DFT results

Within r2SCAN meta-GGA, CaCu4SbAs (Cmmm) is found to have a lattice parameter along the a axis of 10.64 Å, a lattice constant b of 10.99 Å, a lattice constant c of 4.032 Å, a crystal density of 6.915 g/cm^3, an average nearest-neighbor distance of 2.578 Å and a minimum distance from Cu to its nearest neighbors of 2.447 Å.
Ti3Mo4 (I4/mmm) (at 10 GPa) was studied in r2SCAN meta-GGA, where its lattice parameter along the a axis equals 3.096 Å, its lattice constant c equals 22.18 Å, its crystal density equals 8.238 g/cm^3, its average nearest-neighbor distance equals 2.667 Å, its minimum distance from Mo to its nearest neighbors equals 2.647 Å and its longest Mo–X distance (X = first-shell neighbor) equals 3.238 Å.
Within r2SCAN meta-GGA, PtAg3Cu4 (Pmm2) is found to have a lattice parameter along the a axis of 3.849 Å, a lattice constant b of 3.973 Å, a lattice constant c of 7.424 Å, a crystal density of 11.30 g/cm^3, an average nearest-neighbor distance of 2.631 Å and a minimum distance from Pt to its nearest neighbors of 2.611 Å.
Co5CuTi6 (Cmmm, orthorhombic) (ε_biax = +1% in the (100) plane) was studied in DFT (PBEsol), where its lattice parameter along the a axis equals 4.120 Å, its lattice constant b equals 12.63 Å, its lattice constant c equals 5.998 Å, its crystal density equals 6.867 g/cm^3, its average nearest-neighbor distance equals 2.545 Å and its minimum distance from Ti to its nearest neighbors equals 2.533 Å.
Within r2SCAN meta-GGA, Cd2Zn5S5Se2 (R3m, rhombohedral) is found to have a lattice parameter along the a axis of 3.955 Å, a lattice constant c of 68.39 Å, a crystal density of 4.678 g/cm^3 and an average nearest-neighbor distance of 2.376 Å.
VWS3Se (P3m1) was studied in r2SCAN+D3(BJ), where its lattice parameter along the a axis equals 3.204 Å, its lattice constant c equals 24.70 Å, its crystal density equals 6.200 g/cm^3, its average nearest-neighbor distance equals 2.402 Å, its minimum distance from S to its nearest neighbors equals 2.361 Å and its longest S–X distance (X = first-shell neighbor) equals 2.404 Å.
Within r2SCAN meta-GGA, CuZn5O6 (P3m1, trigonal) is found to have a lattice parameter along the a axis of 3.222 Å, a lattice constant c of 15.78 Å, a crystal density of 5.695 g/cm^3 and an average nearest-neighbor distance of 1.968 Å.
Within r2SCAN meta-GGA, Ag3AsO3 (R3c) (+1.5% biaxial strain in the (0001) plane) is found to have a lattice parameter along the a axis of 8.190 Å, a lattice constant c of 10.40 Å, a crystal density of 7.365 g/cm^3, an average nearest-neighbor distance of 1.979 Å, a minimum distance from Ag to its nearest neighbors of 2.268 Å and a longest Ag–X distance (X = first-shell neighbor) of 2.563 Å.
NbMoPt6 (P4/mmm, tetragonal) (ε_biax = -1% in the (001) plane) was studied in DFT (PBEsol), where its lattice parameter along the a axis equals 3.900 Å, its lattice constant c equals 7.959 Å, its crystal density equals 18.64 g/cm^3, its average nearest-neighbor distance equals 2.758 Å, its minimum distance from Nb to its nearest neighbors equals 2.758 Å and its longest Nb–X distance (X = first-shell neighbor) equals 2.784 Å.
Pt3Pd2In (Fddd, orthorhombic) (ε_biax = -2% in the (001) plane) was studied in r2SCAN meta-GGA, where its lattice parameter along the a axis equals 5.573 Å, its lattice constant b equals 7.736 Å, its lattice constant c equals 17.34 Å, its crystal density equals 16.22 g/cm^3, its average nearest-neighbor distance equals 2.756 Å and its minimum distance from Pt to its nearest neighbors equals 2.738 Å.
ordered MgHf0.5Zr0.5N2 (P2/m, monoclinic) (ε_biax = +1% in the (001) plane) was studied in HSE06 hybrid DFT, where its lattice parameter along the a axis equals 5.490 Å, its lattice constant b equals 3.225 Å, its lattice constant c equals 5.521 Å, its crystal density equals 6.772 g/cm^3, its average nearest-neighbor distance equals 2.231 Å and its minimum distance from Zr to its nearest neighbors equals 2.216 Å.
anti-CdI2-type Ti2O (P-3m1) (-3% uniaxial strain along [1-100]) was studied in r2SCAN meta-GGA, where its lattice parameter along the a axis equals 2.897 Å, its lattice constant c equals 4.856 Å, its crystal density equals 5.159 g/cm^3, its average nearest-neighbor distance equals 2.117 Å, its minimum distance from O to its nearest neighbors equals 2.117 Å and its longest O–X distance (X = first-shell neighbor) equals 2.153 Å. Experiment gives unstrained Ti2O (anti-CdI2 type, P-3m1) a = 2.959 Å (298 K). Experiment gives unstrained Ti2O (hexagonal, P-3m1) a density of 5 g/cm³ (X-ray density).